Computed values

(010) CaBiO2Cl surface [P21/m, no. 11], film 8.2 angstroms in thickness | PBEsol+D3(BJ) (remark: doubtful: it includes the strain energy of another functional's geometry) | surface energy: 0.8 J/m2
NiFe [P4/nmm], (100) surface, 3.7 Å film | DFT (r2SCAN) (remark: doubtful: it includes the strain energy of another functional's geometry) | surface energy: 2.5 J/m2
(010) Mg5CdS6 surface [C2/m, no. 12], film 11.1 angstroms in thickness | hybrid DFT (HSE06) | surface energy: 0.9 J/m2
(110) Ru2ZnAl3 surface [P4/mmm, no. 123], film 8.8 angstroms in thickness | DFT (r2SCAN) | surface energy: 1.7 J/m2
(110) La2PdAs surface [Cmcm, no. 63], film 8.1 angstroms in thickness | MACE-MPA-0 (machine-learned potential) | surface energy: 1.0 J/m2
(0001) Pt2AuTe3 surface [P-3m1, no. 164], film 15.3 angstroms in thickness | PET-MAD-S 1.6 (machine-learned potential) | surface energy: 0.2 J/m2
YHf4Co5 [P4/mmm], (110) surface, 8.9 Å film | DFT (r2SCAN) | surface energy: 2.0 J/m2
(100) ordered W0.75Mo0.25C surface [Imm2, no. 44], film 7.2 angstroms in thickness | WC (remark: doubtful: it includes the strain energy of another functional's geometry) | surface energy: 4.1 J/m2
(001) rock-salt chromium nitride surface, film 18.2 angstroms in thickness | r2SCAN+rVV10 (remark: not the ground state; doubtful: it includes the strain energy of another functional's geometry) | surface energy: 1.9 J/m2
Ag7In6 [R-3m], (10-11) surface, 9.6 Å film | DFT-PBEsol | surface energy: 0.7 J/m2
(110) TaWN2 surface [Cmc21, no. 36], film 8.1 angstroms in thickness | HISS (remark: doubtful: it includes the strain energy of another functional's geometry) | surface energy: 2.4 J/m2
(100) Li2InSbSe4 surface [I-4m2, no. 119], film 11.1 angstroms in thickness | DFT (LDA) (remark: doubtful: it includes the strain energy of another functional's geometry) | surface energy: 0.4 J/m2
HfCoNiIn [F-43m], (110) surface, 4.4 Å film | PET-OMat-S (machine-learned potential) | surface energy: 1.4 J/m2
K2PdF4 [C2/m], (110) surface, 10.0 Å film | MS1 (remark: doubtful: it includes the strain energy of another functional's geometry) | surface energy: 0.3 J/m2
(001) Pd4Au surface [Immm, no. 71], film 20.8 angstroms in thickness | DFT (r2SCAN) | surface energy: 1.9 J/m2
(11-20) Ba2AuN surface [R3m, no. 160], film 4.0 angstroms in thickness | BEEF-vdW (remark: doubtful: it includes the strain energy of another functional's geometry) | surface energy: 0.3 J/m2
(11-20) Pt3Cu4Al surface [R3m, no. 160], film 6.8 angstroms in thickness | PET-OMAD-S (machine-learned potential) | surface energy: 1.8 J/m2
(10-10) MgCd2Zn3S6 surface [P31m, no. 157], film 11.7 angstroms in thickness | AM05 (remark: doubtful: it includes the strain energy of another functional's geometry) | surface energy: 0.4 J/m2
(110) Sr2AgBi surface [Fm-3m, no. 225], film 5.6 angstroms in thickness | PBEsol+D3(BJ) | surface energy: 1.0 J/m2
La5Ag3 [P4/mmm], (110) surface, 8.0 Å film | vdW-DF2 (remark: doubtful: it includes the strain energy of another functional's geometry) | surface energy: 0.8 J/m2
(11-20) Pt4Cu3Al3 surface [P3m1, no. 156], film 8.3 angstroms in thickness | PET-OMat-S (machine-learned potential) | surface energy: 1.2 J/m2
(0001) Ni3Sn-type La3Al surface, film 5.4 angstroms in thickness | SevenNet-0 (machine-learned potential) | surface energy: 0.4 J/m2
(010) Sr2ZnPBi surface [P21/m, no. 11], film 8.9 angstroms in thickness | N12 | surface energy: 0.7 J/m2
(10-10) Zr3Co2PdAl3 surface [P-62m, no. 189], film 12.0 angstroms in thickness | MACE-MPA-0 (machine-learned potential) | surface energy: 1.9 J/m2
(101) Mn8Co surface [I4/mmm, no. 139], film 12.5 angstroms in thickness | PET-OMat-S (machine-learned potential) | surface energy: 2.7 J/m2
(010) Y2Au surface [Pnma, no. 62], film 14.7 angstroms in thickness | hybrid DFT (HSE06) (remark: doubtful: it includes the strain energy of another functional's geometry) | surface energy: 1.2 J/m2
(110) VPt8 surface [I4/mmm, no. 139], film 17.6 angstroms in thickness | HSEsol (remark: doubtful: it includes the strain energy of another functional's geometry) | surface energy: 2.1 J/m2
(100) ordered Sc0.25In0.5Al0.25N surface [I-4, no. 82], film 12.0 angstroms in thickness | MS0 (remark: doubtful: it includes the strain energy of another functional's geometry) | surface energy: 2.9 J/m2
(11-20) Sc2GeTe surface [R3m, no. 160], film 9.9 angstroms in thickness | DFT-PBEsol | surface energy: 1.2 J/m2
(10-10) Ca4Mg3 surface [R-3, no. 148], film 8.6 angstroms in thickness | BEEF-vdW (remark: doubtful: it includes the strain energy of another functional's geometry) | surface energy: 0.6 J/m2
(11-20) YAgSe2 surface [P-3m1, no. 164], film 12.1 angstroms in thickness | hybrid DFT (HSE06) | surface energy: 0.6 J/m2
(110) Y8C4Bi surface [C2/m, no. 12], film 10.4 angstroms in thickness | r2SCAN+D3(BJ)-ATM+SOC (remark: doubtful: it includes the strain energy of another functional's geometry) | surface energy: 1.3 J/m2